Calculations on BaSi in Cmcm with r2SCAN yield an imaginary dielectric function ε_2 (interband only) at 0.5 eV of 13, an imaginary dielectric function ε_2 (interband only) at 0.75 eV of 12, an imaginary dielectric function ε_2 (interband only) at 1 eV of 9.4, an imaginary dielectric function ε_2 (interband only) at 1.25 eV of 8.1, an imaginary dielectric function ε_2 (interband only) at 1.5 eV of 7.4 and an imaginary dielectric function ε_2 (interband only) at 2 eV of 9.5.

Calculations on ZnSn(SO₄)₂ in R3̄, #148 with r2SCAN shifted to the HSE06 gap yield a RI (long-wavelength limit) of 1.85, a high-frequency dielectric constant of 3.44, an index of refraction at 589 nm of 1.88, a Δn (long-wavelength limit) of 0.030, a Δn(589 nm) of 0.032 and a V_d of 42.

Calculations on Y₃Mg₃Ni₂ in C2/m, #12 with r2SCAN yield a spectral extent of optical hyperbolicity of 0.00 eV and an interband ε_2 averaged over 800–2500 nm of 35.

Calculations on ordered AlSb₀.₇₅As₀.₂₅ in P4̄3m, #215 with r2SCAN + SOC yield an E_g (r2SCAN+SOC) of 0.99 eV.

Calculations on KAgHgBr₅ in C2/c, #15 with r2SCAN+rVV10 yield an average QTAIM atomic volume of K of 22.6 Å3, an average QTAIM atomic volume of Ag of 18.3 Å3, an average QTAIM atomic volume of Hg of 26.4 Å3 and an average QTAIM atomic volume of Br of 37.4 Å3.

Calculations on BiHfTe in R3̄m, #166 with HSE06 yield a calculated band-gap energy (incl. SOC) of 0.00 eV.

With r2SCAN + SOC, we obtain for ZrFe₄Al in F4̄3m, #216 a spin magnetization μ₀M of 1.06 T.

Calculations on NiRh2Ir3 in C2/c with r2SCAN yield a plasma energy ħω_p of 5.32 eV, a r.m.s. Fermi speed of 3.53 ×10⁵ m/s, a product of electrical resistivity ρ and carrier mean free path λ of 6.98 ×10⁻¹⁶ Ω m², a lowest free-carrier plasma energy of 4.70 eV, a ħω_p (max) of 5.74 eV and a ρλ product along the best axis of 6.22 ×10⁻¹⁶ Ω m².

With r2SCAN+rVV10, we obtain for C10H10AgBF4N4S in P21212 a number of electrons in occupied 2p states per N atom of 3.6, a normalized first moment of the occupied N 2p projected density of states about the VBM of -4.62 eV, a number of electrons in occupied 1s states per H atom of 0.7, a normalized first moment of the occupied H 1s projected density of states about the VBM of -6.08 eV, a number of electrons in occupied 3p states per S atom of 3.9 and a normalized first moment of the occupied S 3p projected density of states about the VBM of -2.17 eV.

Calculations on Lu₂CuO₄ in I4/mmm, #139 with r2SCAN yield an in-plane (ab) electron effective mass of 0.60 m0.

With HSE06, we obtain for In2CrBr8 in C2/m a calculated electronic band gap of 2.55 eV.

With r2SCAN+rVV10, we obtain for Ba₂Rh₂Ga in R3̄m, #166 (remark: elastically unstable) a stiffness matrix element C11 of 72.5 GPa, a stiffness matrix element C12 of 18.4 GPa, a stiffness matrix element C13 of 5.0 GPa, a stiffness matrix element C33 of 28.7 GPa, a stiffness matrix element C44 of -1.7 GPa and a stiffness matrix element C14 of 0.5 GPa.

With r2SCAN, we obtain for Hf₅Fe₄Pd in P4/mmm, #123 a logarithmic volume derivative of the magnetic moment of 3.48 and a modulus of hydrostatic compression of 152 GPa.

Calculations on Mn2RuN in R3m with r2SCAN yield a manganese 3d density of states at the Fermi energy per eV per manganese atom of 0.48, a ruthenium 4d density of states at the Fermi energy per eV per ruthenium atom of 0.86 and a nitrogen 2p density of states at the Fermi energy per eV per nitrogen atom of 0.22.

Calculations on Er₅Ni₃Al₃Ge₄ in Pmmn, #59 with r2SCAN yield a number of electrons in occupied 5d states per Er atom of 2.2, a mean energy of the filled erbium 5d states measured from the Fermi level of -2.80 eV, a number of electrons in occupied 3d states per Ni atom of 8.9, a mean energy of the filled nickel 3d states measured from the Fermi level of -2.17 eV, a number of electrons in occupied 3p states per Al atom of 2.2 and a mean energy of the filled aluminum 3p states measured from the Fermi level of -3.56 eV.

Calculations on MgMn(CO₃)₂ in R3̄, #148 with r2SCAN+U yield a bulk/shear modulus ratio of 1.97, a compressional wave velocity of 7.54 km/s, a sound velocity v_T (shear mode) of 4.15 km/s, an average acoustic velocity of 4.63 km/s, a T_D of 644 K and an amorphous limit of the lattice thermal conductivity of 1.9 W/m-K.

Calculations on CrNi₆Rh in P6̄m2, #187 with r2SCAN yield an on-site magnetic moment m_Cr of 2.85 μB and an on-site magnetic moment m_Rh of 1.02 μB.

Calculations on HfTaB₃ in Cmcm, #63 with r2SCAN yield a ΔH_f of -0.98 eV/atom.

Calculations on SrIr in P63/mmc with r2SCAN+rVV10 yield a strontium 4d density of states at the Fermi energy per eV per strontium atom of 0.43 and an iridium 5d density of states at the Fermi energy per eV per iridium atom of 0.78.

Calculations on VMoRhIr in Pmmm with r2SCAN yield a rigidity modulus of 141 GPa, a modulus of elasticity in tension of 364 GPa, a Poisson's ratio ν of 0.29, a ρ of 13 g cm⁻³, a modulus of hydrostatic compression of 292 GPa and a universal anisotropy index A^U of 0.97.

Calculations on TlHgBrF2 in P21/m with r2SCAN+rVV10 yield an n-type DOS effective mass of 0.59 m0, a 300 K effective density of conduction-band states N_C of 1.1e+19 cm⁻³, an energy separation to the next conduction band of 1.06 eV, a valence-band hole effective mass of 2.0 m0, a hole density-of-states effective mass of 4.3 m0 and a hole effective density of states (Nv) at 300 K of 2.2e+20 cm⁻³.

Calculations on Sm₅V₂O₁₂ in C2/m, #12 with r2SCAN+U yield an electron band mass of 2.90 m0.

Calculations on Fr₂Pd₃S₄ in Fmmm, #69 with r2SCAN+rVV10 yield a distance between the nearest palladium and sulfur atoms of 2.36 Å and a distance between the nearest francium and sulfur atoms of 3.64 Å.

Calculations on Ba₂Al in I4/mmm, #139 with r2SCAN+rVV10 yield an average QTAIM atomic volume of Ba of 41.2 Å3 and an average QTAIM atomic volume of Al of 51.7 Å3.